Calculated properties

an O vacancy with 2 neighboring O replaced by 2 N, near the a-SiO2/a-InGaZnO4 interface (depth in a-InGaZnO4 = 0.7 Å, relative to interface 2) was studied in hybrid DFT (HSE06) (remark: one site in one model; its depth differs with its charge), where its total spin magnetization in charge state +3 equals 3 Bohr magnetons and its highest Hirshfeld atomic spin density, on N, q = +3 equals 1.52 Bohr magnetons.